Si(111) with a full monolayer of H in on-top sites, band of the bend of SiH bonded to three Si (mixed with the symmetric Si-C stretch of CH3 bonded to Si; 9 modes per cell) at the reacting site after the step Si-H* + SiMe3(NMe2) → Si-SiMe3* + HNMe2, 1.2 nm² per periodic cell by DFT (PBEsol) (remark: not checked against measurements; the product may have lower forms; rough, from few k-points) → absolute IR intensity A per cell (E ∥ surface, both directions summed) 2400 km/mol
hydroxylated α-cristobalite SiO2(101) (single silanols, 4.9 OH/nm²), band of the antisymmetric Si-O stretch of O bonded to two Si (mixed with the rock of CH3 bonded to N; one mode per cell) at the reacting site after the step O-H* + SiMe2(NMe2)2 → O-SiMe(NMe2)2* + CH4, 1.6 nm² per periodic cell by DFT (PBEsol) (remark: not checked against measurements; the product may have lower forms) → IR intensity per cell with the field normal to the surface 290 km/mol